DFT results

BaMgSn2Se6 (P-31m, no. 162) by r2SCAN => crystal density 4.75 g cm⁻³, energy above the lowest-energy combination of other phases 40 meV/atom, crystal binding energy relative to isolated atoms 3.55 eV/atom
ScMnSi2 (Pmmn, no. 59) by r2SCAN => crystal density 4.21 g cm⁻³, energy above the lowest-energy combination of other phases 97 meV/atom, crystal binding energy relative to isolated atoms 4.65 eV/atom, DOS at EF 0.36 per eV per atom
MgScSbO5 (P42/mmc, no. 131) by r²SCAN+rVV10 => crystal density 4.74 g cm⁻³, energy above the lowest-energy combination of other phases 307 meV/atom, crystal binding energy relative to isolated atoms 5.32 eV/atom
SrCa2Be6Al3P9 (P63, no. 173) by r2SCAN => crystal density 2.60 g cm⁻³, energy above the lowest-energy combination of other phases 81 meV/atom, crystal binding energy relative to isolated atoms 4.07 eV/atom
ZnAl2SnO5 (P21, no. 4) by r²SCAN+rVV10 => crystal density 4.34 g cm⁻³, energy above the lowest-energy combination of other phases 195 meV/atom, crystal binding energy relative to isolated atoms 5.41 eV/atom
MgVO2 (C2/m) by r²SCAN+U => crystal density 4.59 g cm⁻³, energy above the lowest-energy combination of other phases 44 meV/atom
CuB2O4 (I41/amd, no. 141) by r²SCAN+U => crystal density 3.48 g cm⁻³, energy above the lowest-energy combination of other phases 139 meV/atom; vs measured: CuB2O4 (I-42d): density 3.859 g/cm³ (298 K)
NiCrO3 (R3c, no. 161) by r²SCAN+U => crystal density 5.58 g cm⁻³, DOS at EF 0.195 per eV per atom
HfVF6 (Fm-3m, no. 225) by r2SCAN => crystal density 4.25 g cm⁻³, energy above the lowest-energy combination of other phases 0 meV/atom, crystal binding energy relative to isolated atoms 5.73 eV/atom
VAl (Cmmm, no. 65) by r2SCAN => crystal density 4.45 g cm⁻³, crystal binding energy relative to isolated atoms 4.44 eV/atom, DOS at EF 0.371 per eV per atom
Y2CoSnO6 (P21/m, no. 11) by r²SCAN+U+rVV10 => crystal density 6.26 g cm⁻³, energy above the lowest-energy combination of other phases 41 meV/atom
Cs4CuGaTe4 (I-4, no. 82) by r²SCAN+rVV10 => crystal density 3.79 g cm⁻³, crystal binding energy relative to isolated atoms 2.91 eV/atom
Fe2PdAl3 (Pmmm) by r2SCAN => crystal density 6.33 g cm⁻³, crystal binding energy relative to isolated atoms 4.46 eV/atom, DOS at EF 0.308 per eV per atom
AlTiSe3 (Pnma, no. 62) by r²SCAN+rVV10 => crystal density 4.73 g cm⁻³, energy above the lowest-energy combination of other phases 4 meV/atom, crystal binding energy relative to isolated atoms 4.53 eV/atom, DOS at EF 0.19 per eV per atom
Pb7C2 (Pmma, no. 51) by r2SCAN => crystal density 9.75 g cm⁻³, energy above the lowest-energy combination of other phases 288 meV/atom, crystal binding energy relative to isolated atoms 3.60 eV/atom, DOS at EF 0.45 per eV per atom
CrFeB8 (P21/c, no. 14), spin-restricted by r2SCAN => crystal density 4.46 g cm⁻³, crystal binding energy relative to isolated atoms 5.92 eV/atom, DOS at EF 0.399 per eV per atom
Li2MgTi3Sb2Te3 (R3m) by r2SCAN => crystal density 5.22 g cm⁻³, energy above the lowest-energy combination of other phases 101 meV/atom, crystal binding energy relative to isolated atoms 3.58 eV/atom, DOS at EF 0.11 per eV per atom
Bi2GaSnTe6 (P21/m, no. 11) by r²SCAN+rVV10 => crystal density 6.81 g cm⁻³, energy above the lowest-energy combination of other phases 27 meV/atom, crystal binding energy relative to isolated atoms 2.93 eV/atom, DOS at EF 0.22 per eV per atom
Mg2ZnP2 (P3m1, no. 156) by LAK => crystal density 3.16 g cm⁻³, energy above the lowest-energy combination of other phases 41 meV/atom
Sc3Zr3IrSb2 (P-62m) by PBEsol => crystal density 7.23 g cm⁻³, energy above the lowest-energy combination of other phases 43 meV/atom, DOS at EF 1.41 per eV per atom
Cu2Fe2WS5 (P-1, no. 2) by r²SCAN+rVV10 => crystal density 5.59 g cm⁻³, energy above the lowest-energy combination of other phases 77 meV/atom, crystal binding energy relative to isolated atoms 4.71 eV/atom, DOS at EF 0.19 per eV per atom
Ti9C2O4 (P-3c1, no. 165) by r2SCAN => crystal density 5.06 g cm⁻³, energy above the lowest-energy combination of other phases 66 meV/atom, crystal binding energy relative to isolated atoms 6.39 eV/atom, DOS at EF 0.45 per eV per atom
RuIr2O7 (P42/mmc, no. 131) by r²SCAN+rVV10 => crystal density 8.19 g cm⁻³, energy above the lowest-energy combination of other phases 172 meV/atom, crystal binding energy relative to isolated atoms 4.99 eV/atom, DOS at EF 0.42 per eV per atom
Cr2InSi (Amm2, no. 38) by r2SCAN => crystal density 5.62 g cm⁻³, energy above the lowest-energy combination of other phases 311 meV/atom, crystal binding energy relative to isolated atoms 3.35 eV/atom, DOS at EF 0.52 per eV per atom